First-principles data

r2SCAN gives Zn2In2F7 (space group C2/m) an elastic constant (C44) of 11.2 GPa, an elastic constant (C55) of 29.2 GPa, an elastic constant (C66) of 28.9 GPa, an elastic constant (C15) of -7.6 GPa, an elastic constant (C25) of 0.5 GPa and an elastic constant (C35) of -8.2 GPa.
r2SCAN predicts that La2LuSbO7 (space group Imma) has an energy above hull of 0.0 meV/atom, a cohesive energy of 6.34 eV/atom, a density of 7.20 g/cm³ and a formation energy with spin-orbit coupling of -3.193 eV/atom.
r²SCAN+U gives Ag2Co3(P2O7)2 (space group P-1) a bulk modulus of 104 GPa.
r2SCAN predicts that Ag6SiO4(SeO4) (space group I41/amd) has an electrons per atom (filled shells, O 2p) of 5.0 and a band centre from the Fermi level (filled shells, O 2p) of -4.40 eV.
r2SCAN gives La5YMg4 (space group P4/mmm) a nearest neighbours (La–Mg) of 3.44 Å and a nearest neighbours (La–Y) of 3.67 Å.
r2SCAN predicts that HfZrGa6 (space group P4/mmm) has a colour CIELAB (L*) of 80, a colour CIELAB (a*) of 5, a colour CIELAB (b*) of -3 and a colour CIELAB (C*) of 5.
r2SCAN predicts that EuMnSbF (space group P4/nmm) has an electron density of states mass of 2.0 m_e, an effective density of conduction states at 300 K of 7e+19 per cm³, a distance to the next conduction band of its spin of 0.08 eV, a hole density of states mass of 33 m_e, an effective density of valence states at 300 K of 4.7e+21 per cm³ and a distance to the next valence band of its spin of 0.00 eV.
r2SCAN gives Li2Ag2ZnF6 (space group C2/m) an electron mass (at 5° from the normal to the ab plane) of 0.54 m_e, an electron mass (along b) of 0.66 m_e and an electron mass (at 5° from a) of 0.71 m_e.